According to ωB97X-D3(BJ), the gas-phase ligand exchange BBr3 + Al(C2H5)3 → BBr2CH2CH3 + Al(C2H5)2Br has a reaction entropy at 298 K and 1 bar of 9.2 J/(mol K) and a zero-point contribution to the reaction enthalpy of 5.8 kJ/mol.
According to HSE06-D3(BJ)//r²SCAN+rVV10, the etch step (*Ge)2SiCl2 + HCl(g) → (*Ge)SiCl3 + *GeH (HCl breaking the Si-Ge back bond; once the site has reacted with 1 HCl) on Si0.5Ge0.5(100)-(2×1), with one Cl on each dimer atom (at the Si that starts bonded to Cl at 2.05, Cl at 2.07, Ge at 2.40 and Ge at 2.41 Å, whose 2.41 Å bond breaks, 1.22 nm² cell) (remark: includes the strain of a crowded layer; its k-points omit Γ, so the gap may be too wide; one random arrangement of the alloy; other bonds change too) has a theoretical gap of the thin slab with its surface states (at the transition state) of 1.74 eV.
According to r²SCAN-D4/SMD//B3LYP-D4 with no outer waters, the aqueous conversion of [Sb(H3SiO4)(OH)2] (trigonal pyramidal, singlet, ligand bound by 1 O, protonated at O ×3) to [Sb(H3SiO4)(OH)2(H2O)] (seesaw, singlet, ligand bound by 1 O, protonated at O ×3) (balanced by liquid water; ligand, in any protonation state: silicate) (remark: not checked against measurements) has a standard Gibbs energy change at 25 °C of 8.3 kJ/mol.
According to r²SCAN+rVV10, wurtzite AlN co-doped with Mg (8.33% of cation sites) and Zr (8.33% of cation sites) ((0001) film at -2% biaxial strain, one quasi-random Al40Mg4Zr4N48 cell, uniform polarization reversal through the layered hexagonal structure) (remark: not checked against measurements) has a switching barrier of 473.9 meV per formula unit, an energy of the reversed state relative to the start, with the dopants left in place of 5.8 meV per formula unit and a spontaneous polarization (half the charge switched along c) of 134.8 μC/cm².
At the r²SCAN level, the N–P complex (Nᵢ–P_N) in GaN (charge -1, C1 symmetry, local vibrational mode: the 2nd highest of 3 found about its light atoms, in a phonon gap) (remark: its lab check passed, but had no case like this) shows a harmonic wavenumber of 399 cm-1 and a harmonic wavenumber (¹⁵N in place of ¹⁴N at the defect's N) of 392 cm-1.
At the PBEsol level, germanium atoms randomly occupying ruthenium lattice sites in Ru [P6₃/mmc, no. 194] (3.1 per 100 lattice sites) shows a typical distance from Ge to the nearest Ge of 3.74 Å, a typical distance from Ge to the nearest Ru of 2.63 Å and a typical distance from Ru to the nearest Ru of 2.61 Å.
According to RPBE at r²SCAN's lattice, Zn on Cu's site next to interstitial H in Cu2O [Pn-3m] (charge 0, C1 but nearly Cs symmetry) (remark: the structure may be metastable in r2SCAN) has a bond length H-Zn (at the defect) of 1.607 Å.
According to rev-vdW-DF2, CH₃O_ads → HCHO_ads + H_ads on aluminum-terminated Ni₂Al₃(101̄1) (remark: this method missed its lab check; the saddle is mainly another motion than the bond's breaking) has an activation barrier from the adsorbed reactant of 1.63 eV.
According to DD-PBE0 on HSE06 geometries, the vacancy–F complex (V_O–F_O) in zircon (ZrSiO₄) (charge -2, spin 1/2, about Cs symmetry, nucleus: Zr with 6 O at 2.11 to 2.33 Å and 1 F at 2.26 Å, 3.38 Å from the atom with the most spin) (remark: hardly checked against measurements for such a metal; much of the isotropic part may be the PAW potential's error; the isotropic part is numerically unsure by about 3 MHz; the orbital term is left out, and may be large; the isotropic part lacks core polarization) has an isotropic ⁹¹Zr hyperfine coupling a of 11.2 MHz.
According to r²SCAN+rVV10, the reaction O-SiMe2(NMe2)* + O3 → O-SiMe(NMe2)(OOOMe)* (oxidant's insertion; following O-H* + SiMe2(NMe2)2 → O-SiMe2(NMe2)* + HNMe2; the grafted Si is bonded to one O of the surface) on hydroxylated (101) surface of α-cristobalite SiO₂, 4.9 OH nm⁻², all single silanols (1.63 nm² cell) has a zero-point correction to the adsorption energy before reaction of 0.02 eV and a zero-point correction to the reaction energy (from the separated reactants to the product) of 0.16 eV.
At the r²SCAN level, a Zn atom (neighbours O at 1.91, 1.97 and 2.14 Å; H at 1.64 Å; nearest metal In at 3.03 Å; 1.64 Å from the defect) at an O vacancy holding one H (charge -1; as H on metal; the missing O was bonded to 1 In, 1 Ga and 2 Zn; nearest metals Zn at 1.6 Å, Ga at 1.7 Å, Zn at 2.0 Å, In at 2.6 Å and Zn at 3.2 Å) in amorphous indium gallium zinc oxide with an atomic ratio of In:Ga:Zn = 4:2:3 (remark: such values missed their lab check; a learned potential made the glass; it may ionize in a larger cell; metals trap two of the electrons, and in HSE06 such forms are almost never as stable as charge +1) shows a quadrupole coupling C_Q of ⁶⁷Zn of 23.6 MHz and a field-gradient asymmetry η of 0.76.
At the DD-r²SCAN level, Ag on Hf's site in HfZrO4 [Pc] (net spin 1 μB at charge 0 and 0 μB at charge -1) (remark: from an extrapolated curve; such barriers missed their lab check, and real ones can be far lower) shows a classical capture barrier from the configuration-coordinate curves (electron capture at charge 0) of 2.04 eV.
According to LDA on r²SCAN+rVV10 geometries, a shorted capacitor of wurtzite ZnO (0001) between RuAl(110) electrodes (8 cation planes thick, CsCl-type RuAl strained to fit the film, abrupt single-domain model) (remark: not checked against measurements; the electrode is strained by up to 6.2%; an electrode reconstructed; carriers spilled into the film in r2SCAN+rVV10, so barriers and fields reflect a pinned band edge, not the interface) has an out-of-plane electric field in the film (negative if it opposes the polarization) of 5.5 MV/cm.
At the ωB97X-D3(BJ) level, the prereaction complex for the ligand exchange HfF₄(g) + In(CH₃)₃(g) → Hf(CH₃)F₃(g) + In(CH₃)₂F(g) (singlet) shows a Hf-F distance (bond that the reaction breaks) of 2.04 Å, a Hf-F Mayer bond order (bond that the reaction breaks) of 0.67, a In-C distance (bond that the reaction breaks) of 2.21 Å, a In-C Mayer bond order (bond that the reaction breaks) of 0.82, a Hf-C distance (bond that the reaction forms) of 2.73 Å and a Hf-C Mayer bond order (bond that the reaction forms) of 0.26.
At the RPBE on r²SCAN geometries level, substitutional Ga on the W site in WC [P6̄m2, no. 187] (remark: not checked against measurements) shows a solution energy (against bulk Ga and bulk W) of 4.66 eV.
According to PBEsol, the band of the bend of OH bonded to two Zn (the lower in wavenumber of 2 such; one mode per cell) at the reacting site before the step O-H* + Si(OEt)4 → O-Si(OEt)3* + EtOH on amorphous InGaZnO4 with 6.9 OH per nm² (1.2 nm² cell) (remark: such values missed their lab check in r2SCAN+rVV10; one small patch, and a learned potential made the glass; less sure, as it couples to atoms that were held) has a harmonic wavenumber of 543 cm-1.
At the DD-r²SCAN + one-dimensional multiphonon theory with HSE06 coupling level, substitutional N on the O site in anatase TiO₂ [I4₁/amd, no. 141] (net spin 0 μB at charge +1 and 1 μB at charge 0, in a metastable form at charge +1) (remark: one charge is never the lowest (negative U); a lower electronic state was found; the host also self-traps holes; such values missed their lab check badly, and real capture can be far faster) shows a direct multiphonon capture cross-section at 300 K (hole capture at charge 0) of 3.7e-15 cm².
According to DD-RSH-CAM, substitutional Sr on the B site in Al₇BN₈ [Cm, no. 8] (an ordered alloy) (remark: a charge may not be stable; this method missed its lab check on levels) has a zero phonon line (electron capture at charge 0) of 4.63 eV, a relaxation energy (electron capture at charge 0) of 0.88 eV, a mean phonon energy (electron capture at charge 0) of 80 meV, a lower bound on the Huang Rhys factor (electron capture at charge 0) of 11.0, a classical barrier to nonradiative capture (electron capture at charge 0) of 3.99 eV and an emission peak if radiative (electron capture at charge 0) of 3.75 eV.
According to HSE06 on r²SCAN geometries, an O atom (neighbours Ga at 1.83 Å (which has 4 O), Ga at 1.85 Å (4 O), In at 2.53 Å (6 O); 2.79 Å from the defect) at an O vacancy (charge +2; the missing O was bonded to 1 In and 3 Ga; nearest metals Ga at 1.8 Å, Ga at 2.3 Å, In at 2.8 Å, Ga at 3.2 Å and Ga at 3.5 Å) in amorphous ternary oxide containing indium and gallium in a mole ratio of 1 to 2 (remark: such values missed their lab check; a learned potential made the glass) has a quadrupole coupling C_Q of ¹⁷O of 5.22 MHz and a field-gradient asymmetry η of 0.40.
At the B3LYP-D4/C-PCM with no outer waters level, aqueous [Pt(C2H6NO)(H2O)2]⁺ (square planar, singlet, ligand bound by 1 alcohol O and 1 amine N; ligand, in any protonation state: ethanolamine) shows a O-H bond length of the most positive H of 0.974 Å, a zero-point energy of 372.8 kJ/mol and a coordination number of Pt of 4.
According to r²SCAN ΔSCF, the C–Be complex (C_O–Be_Ga) in monoclinic Ga₂O₃ (charge +1, on the O site with 3 Ga at 1.84 to 1.94 Å and the Ga site with 4 O at 1.84 to 1.87 Å, atom: O with 1 C at 1.28 Å and 1 Ga at 1.97 Å, 1.3 Å from the defect) (remark: such values missed their lab check) has a core-level O 1s binding-energy shift (relative to the same site in the perfect crystal) of 2.18 eV, a core-level O 1s binding-energy shift (relative to the mean over O's sites in the perfect crystal) of 1.96 eV, an initial-state part of the O 1s shift (relative to the same site in the perfect crystal) of 2.17 eV and a final-state (screening) part of the O 1s shift (relative to the same site in the perfect crystal) of 0.01 eV.
According to HSE06 ΔSCF on r²SCAN+rVV10 geometries, a C atom (in a molecule with no bond to the surface; bonded to 3 H and O) of intact adsorbed MeOH on a-Si₃N₄ surface at coverages of 4.3 nm⁻² for NH₂ and 4.3 nm⁻² for NH (coverage 0.86 per nm²) (remark: its lab check passed, but had no case like this; one small patch, and a learned potential made the glass; the surface is metastable, as it has a lower form) has a core-level C 1s binding energy (from the vacuum level of the adsorbate-free surface, calibrated to one measured line) of 290.64 eV.
According to PBEsol ΔSCF on r²SCAN+rVV10 geometries, an O atom (in CH3O; bonded to C, and to Al of the surface; accepting an H bond from O) of reacted MeOH (split into CH3O (on Al) and H (on O)) on clean amorphous Al₂O₃ surface (coverage 0.90 per nm²) (remark: one small patch, and a learned potential made the glass; other products may be lower) has a core-level O 1s binding energy (from the vacuum level of the adsorbate-free surface, calibrated to one measured line) of 537.41 eV and a core-level O 1s binding-energy shift (relative to the substrate's own line) of 0.52 eV.
According to ωB97M-V//r²SCAN+rVV10, the reaction Ga(CH3)2* + H* → GaCH3* + CH4(g) (elimination from an adsorbed fragment; the group's CH3 leaves with the other site's H) at two bonded surface atoms (Al-H and N-Ga(CH3)2) on otherwise clean AlN(101̄0) surface (1.23 nm² cell) (remark: not checked against measurements; the forward barrier counts from a state in which a bond has already changed; the surface rearranged as it relaxed) has an activation barrier (from an intermediate) of 1.90 eV and a reverse barrier (from the adsorbed products) of 1.15 eV.
According to binary-encounter-Bethe (BEB) theory on G0W0 levels//ωB97X-D3(BJ), gaseous SbOCl2 (name: dichlorooxoantimony) (remark: not checked against measurements) has a total electron-impact ionization cross section at 12 eV of 0.135 Å², a total electron-impact ionization cross section at 15 eV of 1.64 Å², a total electron-impact ionization cross section at 20 eV of 4.61 Å², a total electron-impact ionization cross section at 30 eV of 8.54 Å², a total electron-impact ionization cross section at 50 eV of 11.6 Å² and a total electron-impact ionization cross section at 70 eV of 12.2 Å².
According to BEEF-vdW on rev-vdW-DF2 geometries, an ordered monolayer of the thiol C11H24OS (R-SH → RS* + ½ H2, R = 11-hydroxyundecyl) on bare Ni(111) (5.5 molecules per nm², 2 per cell) (remark: not checked against measurements) has a reaction energy per molecule (from the uncoated surface and the gas, negative if favourable) of -1.90 eV and a work function of the uncoated surface of 5.28 eV.
According to r²SCAN on HSE06 geometries, a substitutional S dopant in diamond (C) (charge -1, spin 1/2, about C2v symmetry, nucleus: C with 3 C at 1.52 to 1.53 Å and 1 S at 1.79 Å, 1.79 Å from the atom with the most spin, mean of 2 alike) (remark: probably depends on the cell's size) has a net spin on the atom (in its Voronoi cell) of 0.084 electrons.
At the ωB97X-D3(BJ) level, gaseous MgPh2 (name: diphenylmagnesium) shows a zero-point energy of 4.940 eV.
At the LAK on r²SCAN geometries level, oxygen-doped 4H-SiC (P6_3mc) with [O_Si] = 7.6×10²⁰ cm⁻³ (1.56% of that sublattice) (periodic array of neutral dopants, site beside 4 C (hexagonal), at the undoped r2SCAN lattice, site symmetry m, no spin-orbit coupling) (remark: not checked against measurements; another form is close in energy, and other methods may prefer it) shows a theoretical mean energy of the lowest minority-spin impurity band in the gap (above the valence band edge) of 1.94 eV, a theoretical bottom of the lowest minority-spin impurity band in the gap (above the valence band edge) of 1.76 eV, a theoretical top of the lowest minority-spin impurity band in the gap (above the valence band edge) of 2.06 eV, a filling of the lowest minority-spin impurity band in the gap of 0.0 %, a share on O of the lowest minority-spin impurity band in the gap of 9 % and a share on O's neighbors of the lowest minority-spin impurity band in the gap of 46 %.
According to HSE06, near-interfacial V_O defect with one S atom added, a-Al₂O₃ on a-In₃GaZn₂O₈ (0.4 Å into the amorphous Al2O3 from interface 1) (remark: one site in one model; the passivant doesn't stay bonded at the defect; its depth differs with its charge; this method missed its lab check) has an isotropic S-33 hyperfine coupling of the atom with the most spin (charge state +5) of 25.7 MHz.
At the r²SCAN level, an As vacancy near the Al₂O₃/GaAs(001) interface with As termination (3.6 Å into the GaAs from interface 1, the upper As-terminated (001) face of GaAs against Al2O3, at a site bonded to 4 Ga) (remark: one site in one model; shallow levels aren't counted; includes a wider rearrangement of the stack; the defect moves or rebonds away from this site) shows a stable charge with the Fermi level at the VBM of GaAs of 1 e and a stable charge with the Fermi level at the CBM of GaAs of -3 e.
According to LDA, ZB GaN containing 16.7% zinc and 16.7% germanium (cation basis) (stress-free, one quasi-random Ga32Zn8Ge8N48 cell) (remark: not checked against measurements) has a lattice constant a of 4.459 Å.